Calculated properties

## initially bare ZrN(100) after substitution of 2.4 N/nm² by O, surface unit cell of 0.84 nm²
rev-vdW-DF2//r2SCAN+rVV10 results
work function: 2.80 eV
ΔΦ relative to the unmodified surface: 0.08 eV

## initially bare Ta(110), after adsorbing 26.1 O per nm², 0.92 nm² cell
r2SCAN+rVV10 results
remark: a rebuilt layer, which a real surface needn't reach; this method missed its lab check on level shifts
work function: 5.05 eV
ΔΦ relative to the unmodified surface: 0.11 eV

## W(110) + 1.2 I/nm² (adsorbed on the bare surface), surface unit cell of 0.85 nm²
RPBE//r2SCAN+rVV10 results
remark: r2SCAN+rVV10 missed its lab check on level shifts
work function: 4.25 eV
ΔΦ relative to the unmodified surface: -0.40 eV

## Al(100) + 18.9 N/nm² (adsorbed on the bare surface), surface unit cell of 1.27 nm²
r2SCAN+rVV10 results
remark: a rebuilt layer, which a real surface needn't reach; this method missed its lab check on level shifts
work function: 3.19 eV
ΔΦ relative to the unmodified surface: -1.23 eV

## Pt2Al3 (P-3m1, #164), unsupported (10-10) film with a thickness of 1.9 nm, made, 16 atomic layers, symmetric Al termination
RPBE on rescaled r2SCAN geometries results
remark: this method missed its lab check on elements' work functions
work function: 3.82 eV

## HfN (100) surface, bare before adsorption, with 7.4 × 10¹⁴ F atoms/cm² adsorbed, surface unit cell of 0.81 nm²
rev-vdW-DF2//r2SCAN+rVV10 results
remark: r2SCAN+rVV10's magnetism here may be an artefact
work function: 6.23 eV
ΔΦ relative to the unmodified surface: 3.39 eV

## Rh(100) + 0.9 Br/nm² (adsorbed on the bare surface), surface unit cell of 1.15 nm²
r2SCAN+rVV10 results
remark: its electronic state is in doubt; this method missed its lab check on level shifts
work function: 5.08 eV
ΔΦ relative to the unmodified surface: -0.13 eV

## Mo(211) + 8.3 Br/nm² (adsorbed on the bare surface), surface unit cell of 0.97 nm²
r2SCAN+rVV10 results
remark: r2SCAN+rVV10's magnetism here may be an artefact; this method missed its lab check on level shifts
work function: 4.75 eV
ΔΦ relative to the unmodified surface: 0.55 eV

## NiSi (Pnma, #62), unsupported (001) film with a thickness of 1.11 nm, made, 16 atomic layers thick, terminated on each side by Si 0.59 Å above the next Ni plane before relaxation, ordered top-side Cl adsorption at 5.9×10¹⁴ atoms/cm²
PBEsol on rescaled r2SCAN geometries results
remark: this method missed its lab check on elements' work functions
average work function of the top and bottom surfaces: 4.80 eV

## MoSi2 (I4/mmm, #139), unsupported (110) film with a thickness of 2.27 nm, made, thickness of 10 atomic planes
r2SCAN meta-GGA results
remark: this method missed its lab check on elements' work functions
work function: 4.05 eV

## TaAs (I41md, #109), unsupported (001) film with a thickness of 0.59 nm, made, 4 atomic layers thick, inequivalent surfaces, Ta-terminated top covered by an ordered fluorine overlayer at 8.4 atoms nm⁻²
PBEsol on rescaled r2SCAN geometries results
remark: this method missed its lab check on elements' work functions
average work function of the top and bottom surfaces: 5.45 eV

## Al3Ir (P63/mmc, #194), unsupported (10-10) film with a thickness of 0.83 nm, made, 7 atomic layers, symmetric Al termination
r2SCAN meta-GGA results
remark: this method missed its lab check on elements' work functions
work function: 4.22 eV

## NbAs (I41md, #109), unsupported (100) film with a thickness of 0.69 nm, made, 4 atomic layers thick, top surface covered by an ordered nitrogen overlayer at 2.4 atoms nm⁻²
r2SCAN meta-GGA results
remark: this method missed its lab check on elements' work functions; magnetic here, unlike the bulk, perhaps spuriously
average work function of the top and bottom surfaces: 4.80 eV

## OsSi (Pm-3m, #221), isolated [110] nanowire with a diameter of 0.97 nm, made, modeled as a periodic Os12Si12 cell of 24 atoms
r2SCAN meta-GGA results
remark: this method missed its lab check on elements' work functions
work function: 4.58 eV

## Al3Zr (I4/mmm, #139), unsupported (110) film with a thickness of 0.71 nm, made, D0_23 structure, 5-layer slab, both surfaces Al-terminated
PBEsol on rescaled r2SCAN geometries results
remark: this method missed its lab check on elements' work functions
work function: 4.12 eV

## Au(111) + 20.6 O/nm² (adsorbed on the bare surface), surface unit cell of 0.87 nm²
RPBE//r2SCAN+rVV10 results
remark: a rebuilt layer, which a real surface needn't reach; r2SCAN+rVV10 missed its lab check on level shifts
work function: 6.53 eV
ΔΦ relative to the unmodified surface: 1.53 eV

## TaN (Fm-3m, #225), unsupported (100) film with a thickness of 0.22 nm, made, thickness of 1 atomic plane
RPBE on rescaled r2SCAN geometries results
remark: this method missed its lab check on elements' work functions
work function: 4.04 eV

## TiN (Fm-3m, #225), unsupported (100) film with a thickness of 1.06 nm, made, 5 atomic layers thick, top surface covered by an ordered nitrogen overlayer at 5.6 atoms nm⁻²
PBEsol on rescaled r2SCAN geometries results
remark: this method missed its lab check on elements' work functions
average work function of the top and bottom surfaces: 3.78 eV

## Al2Sc (Fd-3m, #227), unsupported (100) film with a thickness of 0.69 nm, made, 7 atomic layers, symmetric Al termination
RPBE on rescaled r2SCAN geometries results
remark: this method missed its lab check on elements' work functions; the relaxation wasn't fully converged
work function: 4.16 eV

## NbP (I41md, #109), unsupported (112) film with a thickness of 0.66 nm, made, 6 atomic layers thick, inequivalent surfaces, Nb-terminated top covered by an ordered fluorine overlayer at 3.4 atoms nm⁻²
r2SCAN meta-GGA results
remark: this method missed its lab check on elements' work functions; magnetic here, unlike the bulk, perhaps spuriously
average work function of the top and bottom surfaces: 4.49 eV

## N* adlayer on Al/Cu-terminated θ-CuAl2(101), 1.41 nm² surface supercell
rev-vdW-DF2 results
remark: the surface itself rearranges; lies above a mixture of thinner and denser layers in rev-vdW-DF2
eΦ at an adsorbate coverage of 8.5 per nm²: 4.54 eV
mean net charge per adsorbate from Bader analysis, coverage 8.5 per nm²: -2.16 e

## Al3Hf (I4/mmm), free-standing 0.94 nm diameter [001] nanowire, D022 structure, 36 atoms per repeat, as Al27Hf9
RPBE on rescaled r2SCAN geometries results
remark: this method missed its lab check on elements' work functions; partly reconstructed from the ideal cut; a lower structure may have been missed
work function: 3.98 eV

## Pt (Fm-3m, #225), unsupported (111) film with a thickness of 0.68 nm, made, 3 atomic layers thick, top surface covered by an ordered fluorine overlayer at 7.5 atoms nm⁻²
r2SCAN on rescaled PBEsol geometries results
remark: this method missed its lab check on elements' work functions
average work function of the top and bottom surfaces: 6.45 eV

## Ti (P63/mmc, #194), unsupported (10-10) film with a thickness of 0.76 nm, made, slab of 6 atomic layers cleaved to leave Ti 0.85 Å above the underlying plane on each face
RPBE on rescaled r2SCAN geometries results
remark: this method missed its lab check on elements' work functions; the relaxation wasn't fully converged
work function: 3.70 eV